CdZnTe$_{2}$ in P3m1 by HSE06@PBE -> calculated smallest direct gap 1.332 eV
MnCo$_{2}$NiAl$_{4}$ in Cmmm by DFT (PBEsol) -> formation energy -0.52 eV per atom
InGaO3 in R32 by RPBE -> calculated smallest direct gap 1.338 eV [lab value: InGaO3 (β-Ga2O3 type, C2/m): band gap 3.3 eV (approximate)]
HfTiIr2Si4 in Pm by rVV10 -> formation energy -0.39 eV per atom
TiWTe8 in P422 by DFT (PBEsol) (remark: without LO-TO splitting) -> highest zone-center phonon frequency 242 cm⁻¹
BaZnF$_{4}$ in Cmc2$_{1}$, +1% axial strain in the [100] direction by HSE06@PBE -> calculated smallest direct gap 7.119 eV
SnZn$_{4}$O$_{5}$ in R3m by DFT (PBEsol) -> density 5.950 g/cm³, mean distance to the nearest neighbour 2.001 Å, lattice constant a 3.246 Å, lattice constant c 42.22 Å, mean distance from the Sn site to its 4 nearest neighbours 2.298 Å
Ba3SnTa2O9 in P63/mmc by HSE06@PBE -> calculated smallest direct gap 3.370 eV